Computed values

At the DFT-r2SCAN level, a neutral S vacancy (site 1 of 3) in PbSn2S3 (P-1) (36-atom cell) shows an avg. 1NN radial relaxation around the defect (+ outward, − inward) of -0.235 Å and a largest displacement of a host atom of 0.420 Å. At the PET-OMat-S (machine-learned potential) level, BaGeNi (P4/nmm, No. 129) (remark: without LO-TO splitting) shows a highest-frequency Γ mode without LO–TO splitting of 242 cm-1. At the DFT-r2SCAN level, Cu2Na2PRb2Sb (Pm, No. 6) (remark: doubtful: the cell and its end members may not have kept one structure) shows a mixing energy relative to RbNaCuP and RbNaCuSb in the P21/m structure of 2.321 meV atom⁻¹. At the r2SCAN+rVV10 level, As2Sb2Se3 (C2/m, No. 12) shows a volume per atom of 25.5 Å³/atom. According to HSE12s, the (010) surface of HfNb2MoC4 (C2/m) (6.3 Å film) has a theoretical band gap of 0.00 eV. According to DFT (LDA), Cd2STe (R3m, No. 160) has a theoretical E_gap (HOMO-LUMO) of 0.000 eV. At the r2SCAN+rVV10 level, a sheet of TlCuS (P4/nmm) (2 layers) shows a mean nearest-neighbour (NN) spacing of 2.612 Å and a distance between the outermost atomic planes of 14.06 Å. According to revTPSS, IrO4Ru (P2_1/c, No. 14) (remark: doubtful: it includes the strain energy of another functional's geometry) has a mixing energy relative to RuO2 and IrO2 in the Pa-3 structure of -10.92 meV atom⁻¹. At the DFT-HSE06 level, the Br4CoCu2 (101) surface (I-42m, No. 121) (9.9 Å thick film) shows a γ_surf of 0.07 J m-2. At the DFT-HSE06 level, the (001) surface of CaV2O6 (C2/c) (11.1 Å film) shows a theoretical E_g (direct) of 4.266 eV. At the DFT-PBEsol level, the CoFe3Mn (010) surface (Imm2, No. 44) (5.2 Å thick film) shows a magnetization M of 2.44 μB per atom. At the DFT-PBEsol level, the (11-20) surface of CaCuAs (P-6m2) (8.1 Å film) shows a work function of 3.62 eV. At the DFT-HSE06 level, Pt substituting for Co in UCo (I213) (1 in 16) shows a theoretical E_gap (HOMO-LUMO) of 0.000 eV. At the DFT-r2SCAN level, the AsBBaIr2 (100) surface (I4mm, No. 107) (9.9 Å thick film) shows a work function of 3.67 eV. According to DFT-r2SCAN, Pd4MgAl3 (Im-3m) (remark: doubtful) has a mixing energy relative to PdAl and PdMg in the Pm-3m structure of -23.43 meV atom⁻¹. According to HSEsol, Co2La3LuSn5 (Cm, No. 8) has a mean density of states in a window of roughly ±0.4 eV centred on E_F of 0.468 states/eV per atom and a mixing energy relative to Lu4Co2Sn5 and La4Co2Sn5 in the C2/m structure of 20.66 meV atom⁻¹.